Simulation summary

rev-vdW-DF2 predicts that an ordered monolayer of the carboxylic acid C3H6O2 (R-COOH → RCOO* + H*, R = ethyl, H* on a surface anion) on bare m-WO3(001) surface (molecules packed at 1.84 per nm², 1 to a cell) (remark: this kind of calculation missed its lab check; protons moved, so the layer isn't quite the equation's product) has a SAM thickness (uncoated surface's top atom to molecules' top atom, H atoms excluded) of 1.8 Å. rev-vdW-DF2 gives an ordered monolayer of the thiol C2H6S (R-SH → RS* + ½ H2, R = ethyl) on clean copper (111) surface (molecules packed at 4.55 per nm², 1 to a cell) (remark: this kind of calculation missed its lab check; without the metal adatoms that real thiolates bind) a SAM thickness (uncoated surface's top atom to molecules' top atom, H atoms excluded) of 3.8 Å. rev-vdW-DF2 predicts that an ordered monolayer of the phosphonic acid C12H27O3P (R-PO(OH)2 → RPO3H* + H*, R = dodecyl, H* on a surface anion) on pristine anatase TiO2(101) (molecules packed at 2.58 per nm², 1 to a cell) (remark: this kind of calculation missed its lab check) has a SAM thickness (uncoated surface's top atom to molecules' top atom, H atoms excluded) of 9.1 Å. rev-vdW-DF2 predicts that an ordered monolayer of the amine C4H11N (R-NH2 → RNH2*, R = butyl) on clean molybdenum (110) surface (molecules packed at 4.09 per nm², 2 to a cell) (remark: this kind of calculation missed its lab check) has a SAM thickness (uncoated surface's top atom to molecules' top atom, H atoms excluded) of 5.9 Å. rev-vdW-DF2 gives an ordered monolayer of the sulfonic acid C8H18O3S (R-SO3H → RSO3* + ½ H2, R = octyl) on clean cobalt (0001) surface (molecules packed at 3.81 per nm², 1 to a cell) (remark: this kind of calculation missed its lab check) a SAM thickness (uncoated surface's top atom to molecules' top atom, H atoms excluded) of 9.7 Å. rev-vdW-DF2 predicts that an ordered monolayer of the phosphonic acid C6H7O3P (R-PO(OH)2 → RPO3H* + H*, R = phenyl, H* on a surface anion) on bare m-ZrO2(-111) surface (molecules packed at 4.51 per nm², 2 to a cell) (remark: this kind of calculation missed its lab check) has a SAM thickness (uncoated surface's top atom to molecules' top atom, H atoms excluded) of 6.3 Å. rev-vdW-DF2 predicts that an ordered monolayer of the aminosilane C12H29NSi (O-H* + R-SiMe2(NMe2) → O-SiMe2R* + HNMe2, R = octyl) on (0001) face of beta-Si3N4 covered with 6.0 OH and 6.0 NH per nm² (molecules packed at 2 per nm², 1 to a cell) (remark: this kind of calculation missed its lab check) has a SAM thickness (uncoated surface's top atom to molecules' top atom, H atoms excluded) of 6.3 Å. rev-vdW-DF2 predicts that an ordered monolayer of C6H6O (R-OH → RO* + H*, R = phenyl, H* on a surface anion) on clean (111) facet of Cu2O (molecules packed at 3.23 per nm², 1 to a cell) (remark: this kind of calculation missed its lab check; a non-stoichiometric surface may be more stable; includes a rearrangement of the surface) has a SAM thickness (uncoated surface's top atom to molecules' top atom, H atoms excluded) of 3.5 Å.